Calculated properties

RbSrMnBr$_5$ (C2/c, no. 15) by r²SCAN+U+rVV10 shifted to the HSE06 gap -> n$_∞$ 1.69, high-frequency dielectric constant 2.85, refractive index at a wavelength of 589 nm 1.72, birefringence Δn at long wavelengths 0.018, optical birefringence at 589 nm 0.020, Abbe number V$_d$ 34
Na$_2$Lu$_2$B$_2$TeO$_{10}$ (P2$_1$/c, no. 14) by r2SCAN -> shear modulus 52.1 GPa, Young's modulus (Y) 136 GPa, Poisson ratio (ν) 0.30, volumetric mass density 5.91 g/cm³, modulus of hydrostatic compression 114 GPa, universal anisotropy index A^U 0.51
Fe2CrO4 (P41) by r²SCAN+U shifted to the HSE06 gap -> ordinary refractive index at 589 nm 2.45, refractive index n$_c$ at 589 nm 2.44
CoFeCl$_4$ (P-42c, no. 112) by r²SCAN+U+rVV10 -> Co local moment -2.58 μB, Fe local moment 3.49 μB
La$_3$Ir$_2$Pt$_2$Si$_4$ (Immm, no. 71) by r2SCAN -> shear modulus 60.4 GPa, Young's modulus (Y) 158 GPa, Poisson ratio (ν) 0.31, volumetric mass density 9.89 g/cm³, modulus of hydrostatic compression 139 GPa, universal anisotropy index A^U 0.17
BaLa$_3$Ti$_4$O$_{12}$ (P1, no. 1) by r²SCAN+U -> average QTAIM atomic volume of Ba 20.6 Å3, average QTAIM atomic volume of La 17.8 Å3, average QTAIM atomic volume of Ti 7.6 Å3, average QTAIM atomic volume of O 12.4 Å3
In$_3$HfI$_7$ (Cm, no. 8) by r²SCAN+rVV10 -> E above hull 66 meV/atom, E$_{coh}$ 2.96 eV per atom, volumetric mass density 5.15 g/cm³, ΔE$_f$ with SOC -0.686 eV per atom
ZrCu$_2$Zn (Fm-3m, no. 225) by r2SCAN -> nearest-neighbour bond length d(Cu–Zn) 2.67 angstrom, nearest-neighbour bond length d(Zr–Cu) 2.67 angstrom